ZnAl₂SnN₄ (#121) / DFT-r2SCAN / calculated energy gap: 2.06 eV